r2SCAN run on Pd2GaAl8 [C2/m, #12] finished: average partial charge on palladium by Bader partitioning = -3.10 e, average partial charge on gallium by Bader partitioning = -1.27 e
r2SCAN run on CaYZn3 [Cmcm, #63] finished: average partial charge on calcium by Bader partitioning = 1.28 e, average partial charge on yttrium by Bader partitioning = 1.65 e, average partial charge on zinc by Bader partitioning = -0.98 e
r2SCAN+U run on Cs2CuNi3F12 [R-3m, #166] finished: average partial charge on cesium by Bader partitioning = 0.95 e, average partial charge on copper by Bader partitioning = 1.75 e, average partial charge on nickel by Bader partitioning = 1.61 e, average partial charge on fluorine by Bader partitioning = -0.71 e
r2SCAN run on Ni5GeAs2 [Immm, #71] finished: average partial charge on nickel by Bader partitioning = 0.03 e, average partial charge on germanium by Bader partitioning = 0.11 e, average partial charge on arsenic by Bader partitioning = -0.13 e
r2SCAN run on MnCo2Al4 [R-3m, #166] finished: average partial charge on manganese by Bader partitioning = -0.12 e, average partial charge on cobalt by Bader partitioning = -3.15 e, average partial charge on aluminum by Bader partitioning = 1.60 e
r2SCAN run on NaVWO6 [Cm] finished: average partial charge on sodium by Bader partitioning = 0.90 e, average partial charge on vanadium by Bader partitioning = 2.29 e, average partial charge on tungsten by Bader partitioning = 3.07 e, average partial charge on oxygen by Bader partitioning = -1.04 e
r2SCAN+rVV10 run on TlGdMnSe3 [Cmcm, #63] finished: average partial charge on thallium by Bader partitioning = 0.61 e, average partial charge on gadolinium by Bader partitioning = 1.83 e, average partial charge on manganese by Bader partitioning = 1.01 e, average partial charge on selenium by Bader partitioning = -1.15 e
r2SCAN run on Sc2CoAl8 [P4/mmm] finished: average partial charge on scandium by Bader partitioning = 1.29 e, average partial charge on cobalt by Bader partitioning = -4.19 e, average partial charge on aluminum by Bader partitioning = 0.20 e